[r2SCAN] Rb16K7SrRh8Cl48 (space group Cm, no. 8): average volume per atom = 32.7 A^3/atom
[r2SCAN] CaPt3Ge (space group P4mm, no. 99): average volume per atom = 18.5 A^3/atom
[r2SCAN] PdZr23N12 (space group Pmm2, no. 25), no spin: enthalpy of formation = -1.31 eV/atom
[r2SCAN] Fe5Ni6Si (space group Pmmm, no. 47): calculated density = 8.25 g/cm^3, energy relative to the most stable decomposition products = 31 meV per atom, cohesive energy = 4.83 eV/atom, density of states at the Fermi energy = 0.57 per eV per atom
[vdW-DF3-opt2] Y3C2 (space group P-3m1, no. 164), (0001)-oriented surface: surface energy σ = 0.61 J/m²
[r2SCAN] Mn6Fe7 (space group P-1, no. 2), (010)-oriented surface: surface energy σ = 2.08 J/m²
[DD-r2SCANH with spin-orbit coupling] Y2O2(O2) (space group C2/m): calculated electronic band gap = 6.90 eV
[r2SCAN] Ti3Se3S (space group P63/m, no. 176), (30-31)-oriented surface: hydrogen adsorption energy calculated with the r²SCAN functional = -0.45 eV, nitrogen adsorption energy calculated with the r²SCAN functional = -0.89 eV, E_ads(H) − E_ads(N) (r2SCAN) = 0.44 eV